Calculated properties

Compound; System; Functional; Remark; Result
cleavage of the Si–O bond by aqueous OH⁻ in the SiF3-OSi(OH)2F cluster model of SiO2; 3 further explicit waters, etchant at 1 mol/L, associative path; LC-ωPBE-D3(BJ)/SMD//B3LYP-D4; this method missed its lab check; "overall free-energy barrier ΔG‡ (25 °C, largest climb from the reactants or any earlier minimum) 65.4 kJ mol⁻¹; log10 of the Eyring rate constant per bond (s⁻¹) at 25 °C and 1 M etchant 1.3"
aqueous cleavage of the Si-O bond of Si(OH)2-O in the ring Si(OH)2O(SiH2O) (a cluster model of strained SiO2) by acid hydrolysis with H3O⁺; 3 further explicit waters, etchant at 1 mol/L, an alternative to the lowest path found, associative path; ωB97M-V/C-PCM//B3LYP-D4; "this method missed its lab check; probably too high, as the hydronium must stay beside the bond"; overall free-energy barrier ΔG‡ (25 °C, largest climb from the reactants or any earlier minimum) 60.7 kJ mol⁻¹
cleavage of the Ga–N bond by HCl in water for the Ga(OH)2(H2O)-NHGa(OH)2(H2O) cluster model of GaN; 3 further explicit waters, etchant at 1 mol/L, its parts already together, a path on which the metal first binds the new group; LC-ωPBE-D3(BJ)/SMD//B3LYP-D4; "this method missed its lab check; the metal has fewer neighbors than in many solids, so may react far more easily than its film; the metal may hold too few waters; ωB97M-V's barriers on metals are below measured ones; forms with a further bridge, which can be much lower, were left out"; "overall free-energy barrier ΔG‡ (25 °C, largest climb from the reactants or any earlier minimum) 62.3 kJ mol⁻¹; log10 of the reaction rate per bond in 1/s from the Eyring equation at 25 °C with the preassociated etchant complex at 1 M 1.9"
hydrolysis of the Si–O bond in the SiO2 cluster model Si(OH)3-OSi(OH)3 by H2O in aqueous solution; 3 further explicit waters, in pure water, associative path; PBE0-D3(BJ)/SMD//B3LYP-D4; this method missed its lab check; "overall free-energy barrier ΔG‡ (25 °C, largest climb from the reactants or any earlier minimum) 79.7 kJ mol⁻¹; log10 of the Eyring rate constant per bond (s⁻¹) in pure water at 25 °C -1.2"
HF/H3O⁺-mediated cleavage of the Zr–N bond in aqueous solution (oxidised zirconium nitride surface modelled as a Zr(OH)3-NH2 cluster); 3 further explicit waters, etchant at 1 mol/L, its parts already together, a path on which the metal first binds the new group; ωB97M-V/SMD//B3LYP-D4; "this method missed its lab check; the metal has fewer neighbors than in many solids, so may react far more easily than its film; the metal may hold too few waters; ωB97M-V's barriers on metals are below measured ones"; "overall free-energy barrier ΔG‡ (25 °C, largest climb from the reactants or any earlier minimum) 43.2 kJ mol⁻¹; log10 of the reaction rate per bond in 1/s from the Eyring equation at 25 °C with the preassociated etchant complex at 1 M 5.2"
the aqueous cleavage of the Si-N bond of Si(NH2)3-N(SiH3)2 (a cluster model of silicon nitride) by H2SO4; 3 further explicit waters, etchant at 1 mol/L, its parts already together, associative path; PBE0-D3(BJ)/SMD//B3LYP-D4; "this method missed its lab check; probably overstates the barrier, as another protonated group would leave first; ωB97M-V's Si-N barriers are far below those from measured etch rates"; "overall free-energy barrier ΔG‡ (25 °C, largest climb from the reactants or any earlier minimum) 76.5 kJ mol⁻¹; log10 of the reaction rate per bond in 1/s from the Eyring equation at 25 °C with the preassociated etchant complex at 1 M -0.6"
cleavage of the Ge–Si bond by HF in water for the Ge(GeH3)(SiH3)(OH)-SiH3 cluster model of SiGe; 3 further explicit waters, etchant at 1 mol/L, an alternative to the lowest path found, direct path with no adduct; ωB97M-V/C-PCM//B3LYP-D4; "this method missed its lab check; ωB97M-V's barriers for Ge and SiGe are far above those from measured etch rates"; overall free-energy barrier ΔG‡ (25 °C, largest climb from the reactants or any earlier minimum) 172.6 kJ mol⁻¹
HF/H3O⁺-mediated cleavage of the Hf–N bond in aqueous solution (oxidised hafnium nitride surface modelled as a Hf(OH)3-NH2 cluster); 3 further explicit waters, etchant at 1 mol/L, its parts already together, a path on which the metal first binds the new group; r2SCAN-D4/SMD//B3LYP-D4; "this method missed its lab check; the metal has fewer neighbors than in many solids, so may react far more easily than its film; the metal may hold too few waters; ωB97M-V's barriers on metals are below measured ones"; "overall free-energy barrier ΔG‡ (25 °C, largest climb from the reactants or any earlier minimum) 50.3 kJ mol⁻¹; log10 of the reaction rate per bond in 1/s from the Eyring equation at 25 °C with the preassociated etchant complex at 1 M 4.0"